PBEsol on r2SCAN+rVV10 geometries run on vacuum-separated Hf0.5Zr0.5O2 (010) slab containing 6 cation planes and constructed from the non-centrosymmetric orthorhombic structure (space group Pca2_1), polar axis c, Hf and Zr in alternate planes, 2×1 cell, bare, doped with 2 N for O and 1 O vacancy per 53 Å² cell, dopants in the second cation layer (remark: not checked against measurements) finished: dopant solution energy referenced to NH3 (taken up) and H2O (released) = 2.375 eV per N, doping-induced change in the vacuum level difference (dopant-side surface minus opposite surface) = -0.29 eV